DFT results

| Crystal | Case | Theory | Remark | Shortest molybdenum-molybdenum bond from adsorbate to surface [angstrom] | Minimum adsorbate–surface C–Mo distance [angstrom] | Minimum adsorbate–surface O–Mo distance [angstrom] | Minimum adsorbate–surface H–Mo distance [angstrom] | Maximum Mo–C bond distance in the adsorbate [angstrom] | Longest C-C bond length in the adsorbate [angstrom] |
|---|---|---|---|---|---|---|---|---|---|
| MoHCp(CO)3 adsorbed on Mo(110) precovered with 11.4 H per nm² | 1.75 nm² cell | rev-vdW-DF2 | it may split as it lands | 2.75 | 2.11 | 2.13 | 1.89 | 2.37 | 1.43 |